DFT results

rev-vdW-DF2 gives an ordered monolayer of the thiol C11H24S (R-SH → RS* + ½ H2, R = undecyl) on pristine Rh(111) (surface density 4.6 molecules per nm², 2 in each cell) (remark: this kind of calculation missed its lab check; such tilts were far too large) a mean polar angle of the tail axes w.r.t. the surface normal of 37 deg. rev-vdW-DF2 gives an ordered monolayer of the amine C6H7N (R-NH2 → RNH2*, R = phenyl) on uncoated RuO2(110) substrate (surface density 3.4 molecules per nm², 2 in each cell) (remark: this kind of calculation missed its lab check; r2SCAN+rVV10's magnetism here may be an artefact; such tilts were far too large; without spin, though the layer may be magnetic) a mean polar angle of the tail axes w.r.t. the surface normal of 45 deg. rev-vdW-DF2 gives an ordered monolayer of the amine C8H19N (R-NH2 → RNH2*, R = octyl) on uncoated MgO(100) substrate (surface density 4.55 molecules per nm², 2 in each cell) (remark: this kind of calculation missed its lab check; such tilts were far too large) a mean polar angle of the tail axes w.r.t. the surface normal of 38.5 deg. rev-vdW-DF2 predicts that an ordered monolayer of the alkyne C14H26 (R-C≡CH → RCC* + ½ H2, R = dodecyl) on pristine Ag(111) (surface density 3.97 molecules per nm², 2 in each cell) (remark: this kind of calculation missed its lab check; such tilts were far too large) has a mean polar angle of the tail axes w.r.t. the surface normal of 47 deg. rev-vdW-DF2 predicts that an ordered monolayer of C6H6O (R-OH → RO* + ½ H2, R = phenyl) on pristine Ir(111) (surface density 3.93 molecules per nm², 2 in each cell) (remark: this kind of calculation missed its lab check; such tilts were far too large; a ring has leant over, and binds through its carbons) has a mean polar angle of the tail axes w.r.t. the surface normal of 60 deg. rev-vdW-DF2 gives an ordered monolayer of the thiol C11H25NS (R-SH → RS* + ½ H2, R = 11-aminoundecyl) on bare Ta(110) (3.72 molecules per nm², 2 per cell) (remark: this kind of calculation missed its lab check; such tilts were far too large) a mean polar angle of the tail axes w.r.t. the surface normal of 48.5 deg. rev-vdW-DF2 predicts that an ordered monolayer of the carboxylic acid C7H6O2 (R-COOH → RCOO* + ½ H2, R = phenyl) on uncoated NiAl(110) substrate (surface density 3.46 molecules per nm², 2 in each cell) (remark: this kind of calculation missed its lab check; such tilts were far too large) has a mean polar angle of the tail axes w.r.t. the surface normal of 4 deg. rev-vdW-DF2 predicts that an ordered monolayer of the amine C4H11N (R-NH2 → RNH2*, R = butyl) on uncoated AlN(10-10) substrate (surface density 4.32 molecules per nm², 2 in each cell) (remark: this kind of calculation missed its lab check; such tilts were far too large; protons moved, so the layer isn't quite the equation's product) has a mean polar angle of the tail axes w.r.t. the surface normal of 36.5 deg. rev-vdW-DF2 gives an ordered monolayer of the phosphonic acid C8H19O3P (R-PO(OH)2 → RPO3H* + H*, R = octyl, H* on a surface anion) on bare β-Ga2O3(010) (surface density 4.37 molecules per nm², 3 in each cell) (remark: this kind of calculation missed its lab check; such tilts were far too large; protons moved, so the layer isn't quite the equation's product) a mean polar angle of the tail axes w.r.t. the surface normal of 36 deg. rev-vdW-DF2 gives an ordered monolayer of the alcohol C4H10O (R-OH → RO* + ½ H2, R = butyl) on bare Al(111) (4.15 molecules per nm², 2 per cell) (remark: this kind of calculation missed its lab check; such tilts were far too large) a mean polar angle of the tail axes w.r.t. the surface normal of 36 deg. rev-vdW-DF2 gives an ordered monolayer of the alcohol C18H38O (R-OH → RO* + H*, R = octadecyl, H* on a surface anion) on uncoated GaN(10-10) substrate (surface density 2.43 molecules per nm², 2 in each cell) (remark: this kind of calculation missed its lab check; such tilts were far too large) a mean polar angle of the tail axes w.r.t. the surface normal of 65.5 deg. rev-vdW-DF2 gives an ordered monolayer of the carboxylic acid C13H26O2 (R-COOH → RCOO* + H*, R = dodecyl, H* on a surface anion) on bare tetragonal SrTiO3(001), TiO2-ended (4.95 molecules per nm², 3 per cell) (remark: this kind of calculation missed its lab check; such tilts were far too large) a mean polar angle of the tail axes w.r.t. the surface normal of 31.3 deg. rev-vdW-DF2 gives an ordered monolayer of the alcohol C18H38O (R-OH → RO* + ½ H2, R = octadecyl) on uncoated RuAl(110) substrate (surface density 3.19 molecules per nm², 2 in each cell) (remark: this kind of calculation missed its lab check; r2SCAN+rVV10's magnetism here may be an artefact; such tilts were far too large) a mean polar angle of the tail axes w.r.t. the surface normal of 56.5 deg. rev-vdW-DF2 predicts that an ordered monolayer of the thiol C6H6S (R-SH → RS* + ½ H2, R = phenyl) on pristine Re(0001) (surface density 5.08 molecules per nm², 2 in each cell) (remark: this kind of calculation missed its lab check; such tilts were far too large) has a mean polar angle of the tail axes w.r.t. the surface normal of 2.5 deg. rev-vdW-DF2 gives an ordered monolayer of the amine C8H19N (R-NH2 → RNH2*, R = octyl) on pristine tetragonal W2N (001), isostructural with β-Mo2N (surface density 3.64 molecules per nm², 2 in each cell) (remark: this kind of calculation missed its lab check; such tilts were far too large) a mean polar angle of the tail axes w.r.t. the surface normal of 50 deg. rev-vdW-DF2 gives an ordered monolayer of the silanetriol C10H7F17O3Si (O-H* + R-Si(OH)3 → O-Si(OH)2R* + H2O, R = 1H,1H,2H,2H-perfluorodecyl) on hydroxylated wurtzite ZnO(0001), with 5.6 bridging OH per nm² (surface density 3.7 molecules per nm², 2 in each cell) (remark: this kind of calculation missed its lab check; the polar slab has an unscreened field; such tilts were far too large; the silanes aren't cross-linked; protons moved, so the layer isn't quite the equation's product; includes a rearrangement of the surface) a mean polar angle of the tail axes w.r.t. the surface normal of 19 deg. rev-vdW-DF2 predicts that an ordered monolayer of the thiol C10H5F17S (R-SH → RS* + ½ H2, R = 1H,1H,2H,2H-perfluorodecyl) on uncoated ZrN(100) substrate (surface density 2.73 molecules per nm², 2 in each cell) (remark: this kind of calculation missed its lab check; such tilts were far too large) has a mean polar angle of the tail axes w.r.t. the surface normal of 45 deg. rev-vdW-DF2 gives an ordered monolayer of the amine C10H6F17N (R-NH2 → RNH2*, R = 1H,1H,2H,2H-perfluorodecyl) on bare α-Al2O3(1-102) (3.08 molecules per nm², 3 per cell) (remark: this kind of calculation missed its lab check; such tilts were far too large) a mean polar angle of the tail axes w.r.t. the surface normal of 38.3 deg. rev-vdW-DF2 predicts that an ordered monolayer of the carboxylic acid C13H10O2 (R-COOH → RCOO* + H*, R = biphenyl-4-yl, H* on a surface anion) on bare rutile TiO2(110) (5.23 molecules per nm², 2 per cell) (remark: this kind of calculation missed its lab check; sensitive to the slab's thickness; such tilts were far too large; not every molecule is bonded to the surface; protons moved, so the layer isn't quite the equation's product) has a mean polar angle of the tail axes w.r.t. the surface normal of 1 deg. rev-vdW-DF2 gives an ordered monolayer of the carboxylic acid C19H38O2 (R-COOH → RCOO* + ½ H2, R = octadecyl) on bare Co(0001) (5.44 molecules per nm², 2 per cell) (remark: this kind of calculation missed its lab check; such tilts were far too large) a mean polar angle of the tail axes w.r.t. the surface normal of 24 deg.